Calculated properties

With r2SCAN, we obtain for a (001)-oriented surface of MnSe2O5 (space group C2/c, monoclinic) (7.6 Å thick) an EA of 2.92 eV.
With MACE-MPA-0 (machine-learned potential), we obtain for CoPdGe2Si2 (space group R3m) a softest optical mode frequency at q = 0 (negative if unstable) of 59.20 1/cm.
With LDA, we obtain for a Sb-for-S substitution (Sb(S)) (4-fold site) in AgBS2 (space group R3c, rhombohedral) (site fraction 1/12) (remark: doubtful: it includes the strain energy of another functional's geometry) a substitution energy E_sub of 2.63 eV.
With r2SCAN, we obtain for a neutral Nb-on-Ta antisite (Nb(Ta)) (site 1 of 3) in Ta5NbMo6 (space group Immm, orthorhombic) (24-atom host supercell) a mean radial shift ⟨Δr⟩ of the defect's first neighbours (negative if inward) of -0.003 angstrom and a maximum atomic displacement in the host lattice of 0.008 angstrom.
With optB86b-vdW, we obtain for a 2D slab of SnZnTe2 (space group P6_3mc, hexagonal) (1-layer slab) (remark: doubtful) an ionization potential (IP) of 5.75 eV.
Calculations on Ca substituting for Ni in L12 Ni3Sn (space group Pm-3m) (4.17% Ca) with r2SCAN yield a near-Fermi-level density of states (DOS, window half-width ≈ 0.4 eV) of 0.630 states/eV per atom.
Calculations on Ru substituting for Pt in FePt2Ni (space group P4/mmm) (1 in 16) with PBEsol yield a near-Fermi-level density of states (DOS, window half-width ≈ 0.4 eV) of 0.985 states/eV per atom, an electron spin polarization in an energy window around EF of -36.06 % and a largest local magnetic moment (spin contribution) of 3.172 μB.
Calculations on a neutral Pd monovacancy (V(Pd)) in Nb3Pd (space group Pm-3n, cubic) (32-atom simulation cell, Nb-rich chemical potentials) with HSE06 (remark: doubtful: it includes the strain energy of another functional's geometry) yield a ΔEf of 3.35 eV.
Calculations on a 2D slab of Bi2SbGaTe6 (space group Pm, monoclinic) (1-layer slab) with LDA yield a calculated energy gap of 0.22 eV.
Calculations on pyrite-type Ir3Te8 (space group R-3, rhombohedral) with r2SCAN yield a cell length a of 9.255 angstrom and a unit-cell edge length c of 11.11 angstrom.
Calculations on a (10-10)-oriented surface of Mg3PtGa3Ge2 (space group P-62m, hexagonal) (11.7 Å thick) with r2SCAN yield a work function Φ of 3.80 eV.
Calculations on a neutral Ge monovacancy (V(Ge)) in Pd4Ga3Ge (space group R3, rhombohedral) (32-atom cell, chemical potentials of the pure elements) with HSE06 (remark: doubtful: it includes the strain energy of another functional's geometry) yield a ΔEf of 1.41 eV.